DFT results

Within transition-state theory on optB88-vdW//r²SCAN+rVV10 (no better than guessing on published processes), the initial uptake of MoF6 with no inhibitor on bare W(110) versus amorphous Si3N4 with 4.3 NH2 and 4.3 NH per nm² (precursor at 10 Pa) (remark: r2SCAN+rVV10 missed its lab check on sticking probabilities; first steps on ideal surfaces, not a film's selectivity; one patch of a glass that a learned potential made; the limits are for a further step that takes 1 s or no time; the slab has a lower form; this approach missed its lab check on selectivity; uptake on W(110) may be too high) is found to have a lower bound on the base-10 logarithm of the uptake rate on W(110) relative to Si$_{3}$N$_{4}$ at 550 °C of 1.4 and an upper estimate of log10 of the uptake rate on W(110) relative to Si$_{3}$N$_{4}$ at 550 °C of 2.4.